First-principles data

| Compound | Theory | Remark | Thermochemical threshold energy at 0 K [eV] |
|---|---|---|---|
| dissociative electron attachment to gas-phase BCl2 yielding Cl⁻ and BCl | ωB97M-V//ωB97X-D3(BJ) | not checked against measurements | -0.21 |